Simulation summary

| Compound | Symmetry | Case | Method | Remark | Result |
|---|---|---|---|---|---|
| tetragonal V4PdS8 | I-4m2 | O(i)^0 defect, 26-atom cell, from the pure elements | LDA | doubtful: it includes the strain energy of another functional's geometry | formation energy -1.6 eV |
| monoclinic GaAl2P2As | Cm | Cu(i)^0 defect, 36-atom cell, from the pure elements | r2SCAN+rVV10 | doubtful: it includes the strain energy of another functional's geometry | formation energy 2.2 eV |
| MgCd2Zn3S6 | P31m | - | HSE06 | - | theoretical smallest direct gap 2.940 eV |
| cubic Cs2TlRuF6 (110) surface | Fm-3m | 6.5 Å film | r2SCAN+D3(BJ)-ATM | - | surface energy 0.2 J/m² |